Computed values

Formula	Case	Theory	Remark	Result
non-crystalline HfO2 with 6.7 surface OH groups per square nanometer	tetrakis(dimethylamido)hafnium adsorbed on a full inhibitor layer of (3-aminopropyl)triethoxysilane (bound by APTES + H* → SiC7H18NO2* + C2H6O; 1.7 per nm²), A = 1.19 nm², P = 10 Pa	transition-state theory on optB88-vdW//r²SCAN+rVV10	not checked against measurements; one patch of a glass that a learned potential made; with estimated vibrations	log10(equilibrium coverage) of the molecularly adsorbed species at 250 °C, as a fraction of sites and with reactions neglected -4.6
(0001)-oriented Ru with a (2×2) superstructure of hcp-bound O (one O per four surface Ru atoms)	reaction [C4H9S]* + HfCl4 → Cl* + [C4H9S]HfCl3* at a full inhibitor layer of butanethiol (bound by BuSH → C4H9S* + ½ H2; 5.7 per nm²), less one molecule per cell,, A = 1.76 nm², P = 10 Pa	transition-state theory on rev-vdW-DF2//r²SCAN+rVV10	not checked against measurements; from a constrained structure, not a true saddle; the reference layer relaxed to a lower form; the top may be a constrained point on the way into the layer; with estimated vibrations	log10 k_fwd (k_fwd in s⁻¹, adsorbed reactant) at 250 °C -7.3
W(110) (clean surface)	reaction Hf(MeCp)2Me(OMe) → C14H19HfO* + H* (by C-H scission; Hf(MeCp)2Me(OMe) = methoxo(methyl)bis(methylcyclopentadienyl)hafnium) at a full inhibitor layer of aniline (bound by aniline → C6H6N* + ½ H2; 2.7 per nm²), 1.48 nm² of surface per supercell	r²SCAN+rVV10	-	reacting C–H bond distance at the saddle point 1.42 Å; reacting H–W bond distance at the saddle point 2.14 Å; reacting C–W bond distance at the saddle point 2.88 Å
clean TiN (100) facet	WOCl4 adsorbed on a full inhibitor layer of aniline (bound by aniline → C6H6N* + ½ H2; 4.5 per nm²), less one molecule per cell,, 1.78 nm² of surface per supercell	r²SCAN+rVV10	not checked against measurements	molecular adsorption energy (negative if bound) -3.56 eV
non-crystalline SiO2 with 4.1 surface OH groups per square nanometer	reaction O-H* + CoCp(CO)2 → O-Co(CO)2* + CpH (CoCp(CO)2 = dicarbonyl(cyclopentadienyl)cobalt) at a full inhibitor layer of (dimethylamino)trimethylsilane (bound by SiMe3(NMe2) + H* → SiC3H9* + C2H7N; 2.8 per nm²), A = 1.45 nm², P = 10 Pa	transition-state theory on r²SCAN+rVV10	not checked against measurements; a higher saddle may lie on the way; one patch of a glass that a learned potential made; the slab has a lower form; with estimated vibrations	log10 of the prefactor of the reaction from the adsorbed state in s⁻¹ at 250 °C 12.8
Cu(111) (clean surface)	reaction HfCp(OMe)3 → Hf(C5H5)(OMe)2* + OMe* (HfCp(OMe)3 = (cyclopentadienyl)trimethoxohafnium) at a full inhibitor layer of aniline (bound by aniline → C6H6N* + ½ H2; 5.4 per nm²), less one molecule per cell,, A = 1.48 nm², P = 10 Pa	transition-state theory on optB88-vdW//r²SCAN+rVV10	not checked against measurements; a structure isn't fully relaxed; from a constrained structure, not a true saddle; with estimated vibrations	log10 k_fwd (k_fwd in s⁻¹, adsorbed reactant) at 250 °C -13.5
bare Pt(111)	bis(acetylacetonato)dioxomolybdenum adsorbed, 1.67 nm² cell	RPBE//r²SCAN+rVV10	not checked against measurements; its electronic state is in doubt	molecular adsorption energy (negative if bound) 1.92 eV